First-principles data

We ran HSE on Na on Al's site in GaAl3P4 [P-43m] (an ordered alloy) and found that its closest sodium–phosphorus distance, charge state +1 is 2.69 Å, its Na displacement from the ideal lattice site, charge state +1 is 0.16 Å, its closest sodium–phosphorus distance, charge state 0 is 2.62 Å, its Na displacement from the ideal lattice site, charge state 0 is 0.25 Å, its closest sodium–phosphorus distance, charge state -1 is 2.59 Å and its Na displacement from the ideal lattice site, charge state -1 is 0.19 Å.